First-principles data

| Crystal | System | Functional | Remark | Result |
|---|---|---|---|---|
| (001) face of bare monoclinic WO<sub>3</sub> | ordered monolayer of the carboxylic acid C12H24O3 (R-COOH → RCOO* + H*, R = 11-hydroxyundecyl, H* on a surface anion) | BEEF-vdW on rev-vdW-DF2 geometries | this kind of calculation missed its lab check; at one density or more, protons moved, so the layer isn't quite the equation's product | energetically most favourable coverage on a per-molecule basis, of 1.84 and 3.69 3.69 molecules/nm² |
| (111) face of Si with one Si–H bond per top-layer atom | ordered monolayer of the alkene C14H28 (Si-H* + R-CH=CH2 → Si-CH2CH2R*, R = dodecyl) | optB88-vdW on rev-vdW-DF2 geometries | this kind of calculation missed its lab check | surface density that minimises the energy per adsorbed molecule (3.13, 3.91 and 5.21 compared) 3.91 molecules/nm² |
| (001) face of bare monoclinic HfO<sub>2</sub> | ordered monolayer of the phosphonic acid C12H11O3P (R-PO(OH)2 → RPO3H* + H*, R = biphenyl-4-yl, H* on a surface anion) | BEEF-vdW on rev-vdW-DF2 geometries | this kind of calculation missed its lab check; at one density or more, includes a rearrangement of the surface; at one density or more, protons moved, so the layer isn't quite the equation's product | energetically most favourable coverage on a per-molecule basis, of 2.53 and 3.79 2.53 molecules/nm² |
| bare W(110) substrate | ordered monolayer of the sulfonic acid C12H26O3S (R-SO3H → RSO3* + ½ H2, R = dodecyl) | r2SCAN+rVV10 on rev-vdW-DF2 geometries | this kind of calculation missed its lab check | surface density that minimises the energy per adsorbed molecule (3.54, 4.04 and 4.72 compared) 4.72 molecules/nm² |
| clean Cu<sub>2</sub>O(111) | ordered monolayer of the phosphonic acid C6H2F5O3P (R-PO(OH)2 → RPO3H* + H*, R = pentafluorophenyl, H* on a surface anion) | BEEF-vdW on rev-vdW-DF2 geometries | this kind of calculation missed its lab check; a non-stoichiometric surface may be more stable; at one density or more, includes a rearrangement of the surface; at one density or more, a proton has passed between the heads, so the equation gives their average form | energetically most favourable coverage on a per-molecule basis, of 2.15 and 3.23 3.23 molecules/nm² |
| bare Ru(0001) substrate | ordered monolayer of the thiol C4H10S (R-SH → RS* + ½ H2, R = butyl) | r2SCAN+rVV10 on rev-vdW-DF2 geometries | this kind of calculation missed its lab check | surface density that minimises the energy per adsorbed molecule (3.97, 4.54 and 5.29 compared) 4.54 molecules/nm² |
| bare Mo(110) substrate | ordered monolayer of the thiol C11H24S (R-SH → RS* + ½ H2, R = undecyl) | r2SCAN+rVV10 on rev-vdW-DF2 geometries | this kind of calculation missed its lab check | surface density that minimises the energy per adsorbed molecule (3.58, 4.09 and 4.77 compared) 3.58 molecules/nm² |
| (-111) face of bare monoclinic ZrO<sub>2</sub> | ordered monolayer of the phosphonic acid C8H19O3P (R-PO(OH)2 → RPO3H* + H*, R = octyl, H* on a surface anion) | rev-vdW-DF2 | this kind of calculation missed its lab check; at one density or more, a proton has passed between the heads, so the equation gives their average form; at one density or more, protons moved, so the layer isn't quite the equation's product | energetically most favourable coverage on a per-molecule basis, of 2.25 and 4.51 2.25 molecules/nm² |
| pristine α-Al<sub>2</sub>O<sub>3</sub>(0001) | ordered monolayer of the alcohol C4H10O (R-OH → RO* + H*, R = butyl, H* on a surface anion) | BEEF-vdW on rev-vdW-DF2 geometries | this kind of calculation missed its lab check; at one density or more, protons moved, so the layer isn't quite the equation's product; at one density or more, a surface atom has sunk, which raises the work function, and another form may be as low | surface density that minimises the energy per adsorbed molecule (2.56, 3.41 and 5.11 compared) 3.41 molecules/nm² |
| bare Cu(111) substrate | ordered monolayer of the amine C10H6F17N (R-NH2 → RNH2*, R = 1H,1H,2H,2H-perfluorodecyl) | rev-vdW-DF2 | this kind of calculation missed its lab check | surface density that minimises the energy per adsorbed molecule (2.6, 3.04 and 3.64 compared) 3.04 molecules/nm² |
| bare wurtzite ZnO(10-10) | ordered monolayer of the phosphonic acid C8H19O3P (R-PO(OH)2 → RPO3H* + H*, R = octyl, H* on a surface anion) | r2SCAN+rVV10 on rev-vdW-DF2 geometries | this kind of calculation missed its lab check; at one density or more, a proton has passed between the heads, so the equation gives their average form; at one density or more, protons moved, so the layer isn't quite the equation's product | surface density that minimises the energy per adsorbed molecule (2.39, 2.98 and 3.98 compared) 2.98 molecules/nm² |
| bare rutile TiO2(110) | ordered monolayer of the thiol C4H10S (R-SH → RS* + H*, R = butyl, H* on a surface anion) | rev-vdW-DF2 | this kind of calculation missed its lab check; sensitive to the slab's thickness; at one density or more, not every molecule is bonded to the surface; at one density or more, protons moved, so the layer isn't quite the equation's product | surface density that minimises the energy per adsorbed molecule (2.61, 3.49 and 5.23 compared) 3.49 molecules/nm² |